Computed values

r²SCAN predicts that CuSc₅Se₄ in #87 has an interband ε2 (3 eV) of 5.2 and an interband ε2 (5 eV) of 7.9.
r²SCAN gives Mn2CoAl in F-43m an interband ε2 (0.5 eV) of 0.21, an interband ε2 (0.75 eV) of 10, an interband ε2 (1 eV) of 22, an interband ε2 (1.25 eV) of 29, an interband ε2 (1.5 eV) of 25 and an interband ε2 (2 eV) of 26.
r²SCAN gives La₂Zn₂In in #65 an interband ε2 (3 eV) of 8.6 and an interband ε2 (5 eV) of 7.4.
r²SCAN predicts that LaMnCuGe2 in I-4m2 has an interband ε2 (3 eV) of 14 and an interband ε2 (5 eV) of 10.
r²SCAN predicts that Pd₄Pt₅Zn₂ in #12 has an interband ε2 (0.5 eV) of 153, an interband ε2 (0.75 eV) of 84, an interband ε2 (1 eV) of 55, an interband ε2 (1.25 eV) of 37, an interband ε2 (1.5 eV) of 29 and an interband ε2 (2 eV) of 20.
r²SCAN gives Gd₃RhAl₃Ge₂ in #189 an interband ε2 (0.5 eV) of 13, an interband ε2 (0.75 eV) of 9.2, an interband ε2 (1 eV) of 13, an interband ε2 (1.25 eV) of 21, an interband ε2 (1.5 eV) of 25 and an interband ε2 (2 eV) of 19.
r2SCAN+rVV10 gives La3HfAs4 in Cmmm an interband ε2 (0.5 eV) of 3.2, an interband ε2 (0.75 eV) of 0.83, an interband ε2 (1 eV) of 0.63, an interband ε2 (1.25 eV) of 3.5, an interband ε2 (1.5 eV) of 7.0 and an interband ε2 (2 eV) of 9.4.
r²SCAN predicts that ErCr2Si2 in I4/mmm has an interband ε2 (0.5 eV) of 8.1, an interband ε2 (0.75 eV) of 27, an interband ε2 (1 eV) of 24, an interband ε2 (1.25 eV) of 18, an interband ε2 (1.5 eV) of 12 and an interband ε2 (2 eV) of 28.